Simulation summary

At the r2SCAN level, a neutral Pt vacancy (next to 2 Mn and 10 Pt) in MnPt8 (I4/mmm) (27-atom cell, Mn-rich) shows a defect formation enthalpy ΔH_f of 0.73 eV.
According to rev-vdW-DF2, a neutral tellurium vacancy defect (Vac_{Te}) (site 4 of 4) in trigonal W2MoSe2Te4 (P3m1, trigonal) (36-atom cell, from the pure elements) has a defect formation enthalpy ΔH_f of 2.32 eV.
At the LDA level, neutral interstitial selenium (Se_{i}) in orthorhombic Cd4HgSSe4 (Imm2, orthorhombic) (30-atom cell, from the pure elements) (remark: doubtful: it includes the strain energy of another functional's geometry) shows a defect formation enthalpy ΔH_f of 1.17 eV.
At the PBEsol level, a neutral cobalt vacancy defect (Vac_{Co}) (site 2 of 5) in monoclinic Co5NiAg2 (Cm, monoclinic) (24-atom cell, from the pure elements) shows a defect formation enthalpy ΔH_f of 1.44 eV.
According to r²SCAN+rVV10, a neutral platinum vacancy defect (Vac_{Pt}) in monoclinic PtPdNi2 (Cm, monoclinic) (36-atom cell, from the pure elements) (remark: doubtful: it includes the strain energy of another functional's geometry) has a defect formation enthalpy ΔH_f of 1.86 eV.
At the HSE06 level, a neutral oxygen vacancy defect (Vac_{O}) (site 3 of 6) in triclinic Na4NiTeO6 (P-1, triclinic) (48-atom cell, from the pure elements) shows a defect formation enthalpy ΔH_f of 3.20 eV.
According to PBEsol, a neutral Ta vacancy (site 2 of 2) in TiTa2Nb3C3 (R3) (36-atom cell, from the pure elements) has a defect formation enthalpy ΔH_f of 5.43 eV.
At the SOGGA level, a neutral silicon vacancy defect (Vac_{Si}) (next to 4 Mo, 5 Si and 1 W) in orthorhombic HfWMo2Si8 (Cmmm, orthorhombic) (24-atom cell, from the pure elements) (remark: doubtful: it includes the strain energy of another functional's geometry) shows a defect formation enthalpy ΔH_f of 3.66 eV.
According to HSE06, a neutral Sr interstitial in Sr8PtBi5 (I-4) (28-atom cell, from the pure elements) (remark: doubtful: it includes the strain energy of another functional's geometry) has a defect formation enthalpy ΔH_f of -0.39 eV.
At the BEEF-vdW level, a neutral platinum vacancy defect (Vac_{Pt}) in monoclinic La2PtSi2 (C2/m, monoclinic) (30-atom cell, from the pure elements) (remark: doubtful: it includes the strain energy of another functional's geometry) shows a defect formation enthalpy ΔH_f of 2.76 eV.
According to r2SCAN, a neutral zinc vacancy defect (Vac_{Zn}) (site 2 of 3) in orthorhombic BaPtZn4 (Pmma, orthorhombic) (24-atom cell, from the pure elements) has a defect formation enthalpy ΔH_f of 0.55 eV.
At the MS0 level, a neutral lead-on-tin antisite defect (Pb_{Sn}) in orthorhombic Pb3SnSe3Te (Amm2, orthorhombic) (32-atom cell, from the pure elements) (remark: doubtful: it includes the strain energy of another functional's geometry) shows a defect formation enthalpy ΔH_f of -0.31 eV.